First-principles data

| Crystal | Symmetry | Case | Theory | Remark | Result | measured |
|---|---|---|---|---|---|---|
| tantalum zirconium silicide TaZr₃Si₄ | Pm, monoclinic | - | MACE-MPA-0 (machine-learned potential) | - | bulk modulus 161 GPa | - |
| Ga₂AsBr | Pmn2₁, orthorhombic | - | LDA | - | hole mass (harmonic mean over directions) 1.043 m_e | - |
| Al4PAs2Sb | R3m | (11-20) surface, 10.2 Å film | r2SCAN | - | electron affinity 4.55 eV | - |
| rhodium sulfide Rh₂S₃ | R-3c, rhombohedral | (0001) facet, 7.9 Å thick film | HSEsol | - | ionization energy 5.72 eV | - |
| TaSiC₂ | P3m1, trigonal | - | PBE | without LO-TO splitting | highest zone-center phonon 715 cm⁻¹ | - |
| Si₂N₂O | Cmc2₁, orthorhombic | substitutional Cl on the O site, 1-in-6 replacement | PBE | - | net spin moment of the cell 1 μB; largest spin moment on one atom 0.410 μB | - |
| titanium gallium arsenide Ti₂GaAs₃ | P-6m2, hexagonal | substitutional Ge on the As site (next to 3 Ga and 3 Ti), 1-in-12 replacement | PBEsol | - | substitution energy 0.29 eV | - |
| In₂Ga₂Te₃S | R3m, rhombohedral | - | PBEsol+D3(BJ) | doubtful: it includes the strain energy of another functional's geometry | energy of mixing from InGaS2 and InGaTe2 in the R3m structure 57.49 meV/atom | - |
| layered LiMoO2 | R-3m | (11-20) surface, 5.5 Å film | revPBE | - | ionization energy 3.10 eV | - |
| rocksalt ZnO | Fm-3m, cubic | (110) facet, 12.1 Å thick film | PBEsol | - | surface energy 1.62 J/m² | - |
| Al₂CS | P3m1, trigonal | (11-20) facet, 5.2 Å thick film | LDA | - | electron affinity 4.01 eV | - |
| europium telluride EuTe | Fm-3m, cubic | (001) facet, 15.9 Å thick film | PBEsol | - | work function 3.09 eV | EuTe (Fm-3m): work function = 3.6 eV |
| titanium palladium nickel silicide Ti₂PdNiSi₂ | Pmc2₁, orthorhombic | - | MACE-MPA-0 (machine-learned potential) | - | elastic Debye temperature 491.1 K | - |
| yttrium scandium aluminum oxide Y₂ScAlO₆ | R-3, rhombohedral | - | PBE | - | formation energy -3.39 eV per atom | - |
| iron boride FeB₄ | Pnnm, orthorhombic | (010) facet, 10.6 Å thick film | PET-OMat-S (machine-learned potential) | - | surface energy 3.78 J/m² | - |
| SiO₂ | P6₃22, hexagonal | neutral O vacancy (site 1 of 2), 36-atom supercell, Si-rich conditions | r2SCAN | - | formation energy 0.94 eV | - |